DFT results

We ran r2SCAN meta-GGA on Ta$_6$NbRh intermetallic (space group Amm2) and found that its average net Bader charge per Ta atom is 0.16 e, its average net Bader charge per Nb atom is 0.37 e and its average net Bader charge per Rh atom is -1.36 e.
When Ta$_2$V$_3$Ga intermetallic (space group R$\bar{3}$m) is calculated with r2SCAN meta-GGA, the average net Bader charge per Ta atom is 0.29 e, the average net Bader charge per V atom is 0.13 e and the average net Bader charge per Ga atom is -0.98 e.
We ran r2SCAN meta-GGA on CrRh2 (space group P63/mmc) and found that its ε$_2$ at 0.5 eV excluding the intraband (Drude) term is 97, its ε$_2$ at 0.75 eV excluding the intraband (Drude) term is 68, its ε$_2$ at 1 eV excluding the intraband (Drude) term is 58, its ε$_2$ at 1.25 eV excluding the intraband (Drude) term is 53, its ε$_2$ at 1.5 eV excluding the intraband (Drude) term is 49 and its ε$_2$ at 2 eV excluding the intraband (Drude) term is 36.
When CaMg$_2$Ga$_6$ intermetallic (space group P6/mmm) is calculated with r2SCAN meta-GGA, the formation energy per atom is -0.23 eV per atom.
When YTi$_2$Ni$_9$ intermetallic (space group P4/mmm) is calculated with r2SCAN meta-GGA, the volume per atom is 12.2 Å³ per atom.
When CePdGa$_3$ intermetallic (space group Cmcm) is calculated with r2SCAN meta-GGA, the Ce 5d partial density of states at the Fermi level per eV per Ce atom is 0.58, the Ce 4f partial density of states at the Fermi level per eV per Ce atom is 0.58, the Pd 4d partial density of states at the Fermi level per eV per Pd atom is 0.21, the Ga 4s partial density of states at the Fermi level per eV per Ga atom is 0.037 and the Ga 4p partial density of states at the Fermi level per eV per Ga atom is 0.22.
We ran HSE06 hybrid DFT on DyLuCu2O2Se2 (space group P4mm) (remark: 4f levels left out) and found that its calculated E$_g$ (direct) is 2.28 eV.
When Ta7Se12 (space group C2/m) is calculated with r2SCAN+rVV10, the formation energy per atom is -0.92 eV per atom.